Simulation summary

An O atom (neighbours Ga at 1.89 Å (which has 4 O), In at 2.15 Å (6 O), In at 2.30 Å (5 O), In at 2.37 Å (4 O); 2.45 Å from the defect) at interstitial H (charge -1; as H on metal; nearest metals In at 1.9 Å, In at 1.9 Å, Zn at 2.9 Å, Ga at 3.1 Å and Zn at 3.7 Å) in InGaZnO4 quenched into the amorphous state at 270 K ps⁻¹ was studied in HSE06 on r2SCAN geometries (remark: such values missed their lab check; a learned potential made the glass; usually not the lowest form at this charge), where its ¹⁷O NMR quadrupolar coupling parameter C_Q equals -1.72 MHz and its quadrupole asymmetry parameter η equals 0.75.